Simulation summary

[HISS] NH-decorated O vacancy near the interface of monoclinic HfO2(001) on an amorphous SiO2 layer, defect depth 0.7 Å from interface 1, host m-HfO2 (remark: one site in one model; not checked against measurements): passivation reaction energy (negative if exothermic) exchanging atoms with N2 molecules and H2 molecules (Fermi level at mid-gap of monoclinic HfO2) = 0.27 eV, passivation reaction energy (negative if exothermic) from NH3, releasing H2 (Fermi level at mid-gap of monoclinic HfO2) = 1.49 eV
[HSE06] O vacancy with added NH near the interface of amorphous Al2O3 on ZnO(11-20), 0.5 Å from interface 1 on the amorphous Al2O3 side (remark: one site in one model; a lower structure may be missing; its depth differs with its charge; not checked against measurements): energy of the passivation reaction with N2 and H2 molecules as atom reservoirs, Fermi level at the mid-gap of ZnO, exothermic < 0 = 1.87 eV, passivation reaction energy (negative if exothermic) from NH3, releasing H2 (Fermi level at mid-gap of ZnO) = 2.98 eV
[HSE06] a Si dangling bond (backed by three C) with added NH2 near the interface of SiO2 on the polar faces of 4H-SiC (model 3), 0.7 Å into the 4H-SiC from interface 1, the Si face, (0001), of 4H-SiC against SiO2 (remark: one site in one model; the site was built around H, so may be tight; a lower structure may be missing; its depth differs with its charge; not checked against measurements): passivation reaction energy (negative if exothermic) exchanging atoms with N2 molecules and H2 molecules (Fermi level at mid-gap of 4H-SiC) = -2.94 eV, passivation reaction energy (negative if exothermic) from NH3, releasing 1/2 H2, Fermi level at mid-gap of 4H-SiC = -1.83 eV
[r2SCAN] O vacancy with added NH near the interface of amorphous Al2O3 on amorphous SiO2, 1.2 Å from interface 1 on the amorphous Al2O3 side (remark: one site in one model; a nearby site is lower; a lower state of another sort isn't counted; includes a wider rearrangement of the stack; a lower structure may be missing; not checked against measurements): reaction energy of passivation referenced to N2 and H2 molecules (exothermic < 0), Fermi level at amorphous Al2O3 mid-gap = -2.24 eV, ΔE_rxn for passivation from NH3 releasing H2 (exothermic negative), at mid-gap EF of amorphous Al2O3 = -1.25 eV
[HISS] a Si dangling bond (backed by three O) with added NH2 near the interface of nitrided SiO2 on Si(001), 5.9 Å into the amorphous SiO2 from interface 1 (remark: one site in one model; the site was built around H, so may be tight; a lower structure may be missing; not checked against measurements): E_pass with N2 and H2 molecules, EF at midgap of Si, negative means exothermic = -2.93 eV, passivation energy with NH3, releasing 1/2 H2 (negative if exothermic, Fermi level at Si midgap) = -1.71 eV
[HSE06] Si dangling bond (backed by three C) with added NH2 near the interface of Al2O3 on 4H-SiC(0001), at a depth of 0.9 Å in 4H-SiC, measured from interface 1 between its Si face (0001) and Al2O3 (remark: one site in one model; the site was built around H, so may be tight; a lower structure may be missing; the passivant also bonds to other atoms; its depth differs with its charge; not checked against measurements): passivation reaction energy (negative if exothermic) exchanging atoms with N2 molecules and H2 molecules (Fermi level at mid-gap of 4H-SiC) = -2.17 eV, passivation reaction energy (negative if exothermic) from NH3, releasing 1/2 H2, Fermi level at mid-gap of 4H-SiC = -1.06 eV
[r2SCAN] Ga dangling bond (backed by three N) with added NH2 near the interface of Al2SiO5 on GaN(0001), Al2SiO5/GaN interface 1, gallium-polar (0001) orientation of the GaN, 0.8 Å into the GaN (remark: one site in one model; the site was built around H, so may be tight; a lower structure may be missing; the passivant also bonds to other atoms; its depth differs with its charge; not checked against measurements): energy of the passivation reaction with N2 and H2 molecules as atom reservoirs, Fermi level at the mid-gap of GaN, exothermic < 0 = -0.27 eV, reaction energy for defect + NH3 → passivated defect + 1/2 H2 (negative if exothermic), Fermi level at midgap of GaN = 0.72 eV
[HISS] Ga dangling bond with three N back-bonds and added NH2 near the SiO2 interface on the polar faces of Al0.25Ga0.75N, 0.6 Å inside Al0.25Ga0.75N from interface 1, where its (0001) metal face meets SiO2 (remark: one site in one model; the site was built around H, so may be tight; a lower structure may be missing; the passivant also bonds to other atoms; its depth differs with its charge; not checked against measurements): energy of the passivation reaction with N2 and H2 molecules as atom reservoirs, Fermi level at the mid-gap of Al0.25Ga0.75N, exothermic < 0 = -1.45 eV, reaction energy for defect + NH3 → passivated defect + 1/2 H2 (negative if exothermic), Fermi level at midgap of Al0.25Ga0.75N = -0.22 eV